La3Ir2O (space group C2/c) was studied in r²SCAN, where its mass per unit volume equals 9.51 g/cm^3.
Within r2SCAN+U+rVV10, Mn(CO$_3$)(SO$_4$) (space group P2$_1$/m) is found to have a mass per unit volume of 2.97 g/cm^3.
Within r²SCAN, CaAgAu$_3$ (space group Cmcm) (remark: elastically unstable) is found to have a mass per unit volume of 11.7 g/cm^3.
Within r2SCAN+U+rVV10, MnOF$_3$ (space group C2/c) is found to have a mass per unit volume of 3.16 g/cm^3.
RhPt$_2$Al$_2$ (space group Cmmm) was studied in r²SCAN (remark: elastically unstable), where its mass per unit volume equals 12.6 g/cm^3.
ZnGa2VO6 (space group C2/c) was studied in r2SCAN+U, where its mass per unit volume equals 5.12 g/cm^3.
Ti$_6$InSn (space group Amm2) was studied in r²SCAN, where its mass per unit volume equals 5.97 g/cm^3.
Within r2SCAN+rVV10, C$_7$H$_{11}$LaN$_{10}$O$_6$ (space group I2$_1$2$_1$2$_1$) is found to have a mass per unit volume of 2.15 g/cm^3.